Q: What does DFT-HSE06 give for the (100) surface of YVO3 (Pnma) (11.2 Å film)?
A: The mean distance to the closest neighbouring atom is 2.007 Å, the film thickness measured between the outermost atomic centers is 10.18 Å and the minimum atomic pair distance r_min is 1.862 Å.

Q: What does DFT-PBEsol give for the (110) face of Y2CoZn (P4/mmm) (film 4.8 angstroms in thickness)?
A: The mean distance to the closest neighbouring atom is 2.635 Å, the film thickness measured between the outermost atomic centers is 2.531 Å and the minimum atomic pair distance r_min is 2.553 Å.

Q: What does DFT-PBEsol give for a (010) film of BaAg (about 10 Å thick, with Au for the outermost Ag)?
A: The mean distance to the closest neighbouring atom is 3.054 Å, the geometric thickness (center to center of the outermost atoms) is 7.424 Å and the distance from a substituent to the closest unsubstituted atom of the slab is 2.793 Å.

Q: What does DFT-r2SCAN give for the (110) face of anti-rutile Ti2N (film 6.9 angstroms in thickness)?
A: The mean distance to the closest neighbouring atom is 2.030 Å, the film thickness measured between the outermost atomic centers is 6.027 Å and the minimum atomic pair distance r_min is 1.986 Å.

Task: estimate the DFT-PBEsol result for the (101) surface of TlAlPo2 (I4/mcm) (5.4 Å film).
Answer: mean distance to the closest neighbouring atom 2.876 Å, film thickness measured between the outermost atomic centers 3.485 Å and minimum atomic pair distance r_min 2.728 Å

Task: estimate the DFT-r2SCAN result for the (001) surface of Sc2SbS (Pnma) (6.5 Å film).
Answer: mean distance to the closest neighbouring atom 2.500 Å, film thickness measured between the outermost atomic centers 5.516 Å and minimum atomic pair distance r_min 2.364 Å

Task: estimate the DFT-r2SCAN result for the (100) face of La2Pt2In (P4/mbm) (film 11.8 angstroms in thickness).
Answer: mean distance to the closest neighbouring atom 2.951 Å, film thickness measured between the outermost atomic centers 10.56 Å and minimum atomic pair distance r_min 2.915 Å

Task: estimate the DFT-r2SCAN result for the (110) face of CaLa4Ag5 (P4/mmm) (film 10.5 angstroms in thickness).
Answer: mean distance to the closest neighbouring atom 3.112 Å, film thickness measured between the outermost atomic centers 8.351 Å and minimum atomic pair distance r_min 3.065 Å

Task: estimate the DFT-r2SCAN result for the (110) surface of Sc3PtNi2 (P4/mmm) (9.0 Å film).
Answer: mean distance to the closest neighbouring atom 2.611 Å, film thickness measured between the outermost atomic centers 6.919 Å and minimum atomic pair distance r_min 2.496 Å

Task: estimate the DFT-PBEsol result for the (11-20) face of In5AsSb4 (R-3m) (film 8.4 angstroms in thickness).
Answer: mean distance to the closest neighbouring atom 2.858 Å, film thickness measured between the outermost atomic centers 6.721 Å and minimum atomic pair distance r_min 2.709 Å

Task: estimate the DFT-PBEsol result for the (10-11) face of Mn2Fe2Co (R-3m) (film 6.3 angstroms in thickness) (remark: doubtful).
Answer: mean distance to the closest neighbouring atom 2.372 Å, film thickness measured between the outermost atomic centers 5.863 Å and minimum atomic pair distance r_min 2.348 Å

Q: What does DFT-r2SCAN give for the (001) face of Rh2Ni (Pmmn) (film 15.5 angstroms in thickness)?
A: The mean distance to the closest neighbouring atom is 2.513 Å, the film thickness measured between the outermost atomic centers is 14.10 Å and the minimum atomic pair distance r_min is 2.468 Å.

Task: estimate the DFT-r2SCAN result for the (010) face of AgHg2InS4 (Cm) (film 4.1 angstroms in thickness).
Answer: mean distance to the closest neighbouring atom 2.400 Å, film thickness measured between the outermost atomic centers 3.161 Å and minimum atomic pair distance r_min 2.385 Å

Q: What does DFT-HSE06 give for the (001) surface of NaO2Cl (C2/c) (11.4 Å film)?
A: The mean distance to the closest neighbouring atom is 1.764 Å, the film thickness measured between the outermost atomic centers is 9.523 Å and the minimum atomic pair distance r_min is 1.555 Å.

Q: What does DFT-PBEsol give for a (100) thin film of SrInN (about 10 Å thick, orientation given in the ordered crystal's axes, with lithium in place of the outermost indium)?
A: The mean distance to the closest neighbouring atom is 2.119 Å, the geometric thickness (center to center of the outermost atoms) is 7.900 Å and the distance from a substituent to the closest unsubstituted atom of the slab is 1.825 Å.

Task: estimate the DFT-r2SCAN result for the (10-11) face of Co5Te6 (R-3) (film 16.2 angstroms in thickness).
Answer: mean distance to the closest neighbouring atom 2.498 Å, film thickness measured between the outermost atomic centers 15.15 Å and minimum atomic pair distance r_min 2.383 Å